Calculated properties

| crystal | symmetry | functional | result |
|---|---|---|---|
| SrGeO3 | P21/c | r2SCAN | elastic constant (C44) 39.8 GPa; elastic constant (C55) 50.3 GPa; elastic constant (C66) 26.2 GPa; elastic constant (C15) -27.1 GPa; elastic constant (C25) 5.6 GPa; elastic constant (C35) 13.6 GPa |
| Ta5Sr2O9 | P4/mmm, no. 123 | r2SCAN | field gradient Vzz (Sr) -0.20 ×10²¹ V/m²; field gradient's asymmetry (Sr) 0.00; quadrupole coupling size (Sr) 1.46 MHz; highest NQR line (Sr) 0.243 MHz |